Task: estimate the r²SCAN+D3(BJ) result for Mo3SSe5 (Cm).
Answer: directionally averaged hole effective mass (harmonic mean) 0.869 m0

Q: What does HSE06 hybrid DFT give for Sb$_4$Ta$_2$O$_{11}$ (P$\bar{1}$) (+1.5% biaxial strain in the (001) plane)?
A: The calculated E$_{gap}$ is 3.82 eV.

Q: What does r²SCAN+D3(BJ) give for thiourea (CH$_4$N$_2$S) phase VI (at 1 GPa)?
A: The volume is 9.7 Å³ per atom.

Task: estimate the rev-vdW-DF2 result for LiH$_3$NBr (P2$_1$) (on the lattice of LiH3NI).
Answer: m$_e$* 0.47 m0

Task: estimate the PET-OMat-S (machine-learned potential) result for Ti6In2N (P4/mmm) (remark: without LO-TO splitting).
Answer: highest optical phonon frequency at Γ 576 cm-1

Task: estimate the rev-vdW-DF2 result for LuHBrI (P$\bar{3}$m1).
Answer: volume 23.0 Å³ per atom

Task: estimate the SCAN0 result for C$_{14}$H$_{12}$N$_2$O$_4$ (P$\bar{1}$).
Answer: calculated E$_{gap}$ 4.83 eV

Task: estimate the r2SCAN meta-GGA result for SrTlO$_3$ (Pm$\bar{3}$m).
Answer: bulk elastic modulus 117 GPa